Task: estimate the optB86b-vdW result for monoclinic Rb$_2$Au$_6$Se$_3$S (Cm) (remark: doubtful: it includes the strain energy of another functional's geometry).
Answer: E$_f$ -0.40 eV/atom

Task: estimate the MACE-MPA-0 (machine-learned potential) result for trigonal HfV$_3$C$_2$N$_2$ (P3m1).
Answer: VRH shear modulus G 63.96 GPa, polycrystalline Young's modulus (Hill) 177.6 GPa, C$_{11}$ 419.7 GPa, C$_{12}$ 138.9 GPa, C$_{13}$ 198.4 GPa and C$_{33}$ 502.3 GPa